DFT results

TiAuZn4 in P6/mmm, #191 (using the ZrAuZn4 cell parameters) was studied in r²SCAN, where its mean distance to the nearest neighbour equals 2.614 Å and its mean distance from the Ti site to its 14 nearest neighbours equals 2.883 Å. KZnSO4F in C2/c was studied in PBEsol+D3, where its hole mass (harmonic mean over directions) equals 2.592 m_e. Within vdW-DF3-opt2, Ag2InBO4 in I-4 is found to have a density of states within about 0.2 eV of the Fermi level of 0.309 states/eV per atom. LaWN3 in Pmc21, #26 was studied in GGA-PBEsol, where its formation energy equals -1.13 eV per atom. Within r²SCAN+rVV10, Ba2FeO2F2 in I4/mmm (on the lattice of Sr2FeO2F2) is found to have a density of states within about 0.2 eV of the Fermi level of 0.121 states/eV per atom, a spin polarisation near the Fermi level of -54.82 % and a largest spin moment on one atom of 3.267 μB. Hf2Ta3WC6 in P-3m1, #164 was studied in r²SCAN, where its density equals 14.05 g/cm³, its mean distance to the nearest neighbour equals 2.236 Å, its lattice constant a equals 3.184 Å, its lattice constant c equals 15.56 Å and its mean distance from the W site to its 6 nearest neighbours equals 2.208 Å. TiNbAu in P4/nmm, #129 (16 GPa) was studied in r²SCAN, where its lattice constant a equals 3.235 Å, its lattice constant c equals 9.081 Å, its density equals 11.80 g/cm³, its mean distance to the nearest neighbour equals 2.695 Å, its shortest distance from Nb to its first shell of neighbours equals 2.732 Å and its longest distance from Nb to its first shell of neighbours equals 3.235 Å. Within GGA-PBEsol, Sc4Zr3TiIn4 in C2/m, #12 is found to have a bulk modulus of 88 GPa.